{"compound": "isolated O atom on a single MoTe₂ layer", "method": "r2SCAN+rVV10", "shortest distance to an Te atom at the transition state of the lowest-barrier hop [Å]": 1.98, "vertical distance above the clean surface's outermost atom at the saddle of the minimum-barrier hop [Å]": 1.30, "atoms-in-molecules (AIM) charge at the saddle point of the minimum-barrier hop [e]": -1.03, "absolute value of the Hirshfeld-projected spin moment on the adatom, easiest-hop TS [μB]": 0.04}